EuGe2-type BaSi2 (-3% [1-100] uniaxial strain, lateral dimensions fixed) was studied in DFT (LDA), where its average DOS within approximately ±0.2 eV of the Fermi level equals 0.348 states/eV per atom, its average electron speed at the Fermi level equals 6.095 10⁵ m/s, its energy difference ΔE with respect to the unstrained lattice equals 9.167 meV atom⁻¹ and its σ (uniaxial, tension positive) equals -4.237 GPa.
Within SCAN+rVV10, Ag3BiSe4 (I-42m) is found to have an average DOS within approximately ±0.2 eV of the Fermi level of 0.487 states/eV per atom.
Hf2NiSi2 (C2/m) (+1.2% biaxial strain in the (001) plane) was studied in AM05, where its average DOS within approximately ±0.2 eV of the Fermi level equals 0.522 states/eV per atom.
Within rMS-RPBEl, Sc6TeSe (Amm2) (+3% biaxial strain in the (001) plane, other dimensions held) (remark: doubtful: the average over energy may be far from the value at the Fermi level itself, and can even change the other way) is found to have an average DOS within approximately ±0.2 eV of the Fermi level of 1.167 states/eV per atom.
Sr2CoGe (No. 160) (-2% [0001] uniaxial strain) was studied in r²SCAN+rVV10, where its average DOS within approximately ±0.2 eV of the Fermi level equals 1.004 states/eV per atom, its energy difference ΔE with respect to the unstrained lattice equals 1.847 meV atom⁻¹ and its σ (uniaxial, tension positive) equals -0.948 GPa.
Within rMS-RPBEl, Fe3RhPt2 (P3m1) (on the lattice of Ru3RhPt2) is found to have an average DOS within approximately ±0.2 eV of the Fermi level of 1.145 states/eV per atom, a spin polarization near the Fermi level of -25.73 % and a highest spin magnetic moment among all atomic sites of 3.008 μ_B.
Within DFT-PBEsol, MgPt5Al4 (No. 123) is found to have an average DOS within approximately ±0.2 eV of the Fermi level of 0.377 states/eV per atom, an elastic modulus C11 of 160.9 GPa, an elastic modulus C12 of 191.3 GPa, an elastic modulus C13 of 178.7 GPa, an elastic modulus C33 of 192.4 GPa and an elastic modulus C44 of 86.54 GPa.
La2GaAl4Si (No. 38) was studied in DFT-PBEsol (remark: doubtful), where its average DOS within approximately ±0.2 eV of the Fermi level equals 0.286 states/eV per atom.
Co4Ga3Pb (No. 166) was studied in MVS, where its average DOS within approximately ±0.2 eV of the Fermi level equals 0.663 states/eV per atom.
KLaAs (No. 44) (under 2 GPa) was studied in revTPSS, where its average DOS within approximately ±0.2 eV of the Fermi level equals 0.585 states/eV per atom.
Ba3IrO5 (Immm) was studied in MS-PBEl, where its average DOS within approximately ±0.2 eV of the Fermi level equals 0.283 states/eV per atom.
Ba2CoLiN (No. 123) was studied in DFT-PBEsol, where its average DOS within approximately ±0.2 eV of the Fermi level equals 0.558 states/eV per atom, its shear modulus (VRH average) equals 26.95 GPa, its Hill-averaged Young's modulus equals 68.66 GPa, its elastic modulus C11 equals 91.39 GPa, its elastic modulus C12 equals 12.04 GPa and its elastic modulus C13 equals 15.50 GPa.